Simulation summary

crystal; system; functional; remark; C_Q(¹⁷O) [MHz]
melt-quenched amorphous InGaZnO4 (quench rate 3 K/ps); O atom (bonded to 3 In and 1 Ga at 1.94 to 2.27 Å), defect-free quenched configuration #1; r2SCAN with semicore states; "such values missed their lab check; a learned potential made the glass"; 2.81